[SG4] Cd5Pb3S7Te (Cm): average volume per atom = 26.8 A^3/atom
[LDA+U] CoGa2SSe3 (P1) (remark: not the ground state): maximum local spin moment = 2.559 Bohr magnetons
[DFT-r2SCAN] In2AlN3 (I4/mmm): average volume per atom = 11.4 A^3/atom
[SevenNet-0 (machine-learned potential)] TiNb2WCo2 (I4mm), ε_biax = -1.5% in the (001) plane: average volume per atom = 15.0 A^3/atom
[r2SCAN+D3(BJ)] VHfSe3Te (Pm): crystal density = 6.805 g/cm³, nearest-neighbor distance averaged over all atoms = 2.588 angstrom, unit-cell parameter a = 6.336 angstrom, length of lattice vector b = 3.598 angstrom, cell length c = 6.359 angstrom, conventional unit cell angle β = 90.50 °
[SevenNet-l3i5 (machine-learned potential)] Au2AlBO4 (I-4): ΔH_f = -1.38 eV/atom
[DFT-PBEsol] CaLa2Zn6 (P6/mmm): ΔH_f = -0.30 eV/atom
[DFT-HSE06] MnNi3 (I4/mmm): net magnetic moment μ = 1.47 μB per atom; vs experiment: MnNi3 (Cu3Au type (L1_2), Pm-3m): saturation moment per atom 1.02 μB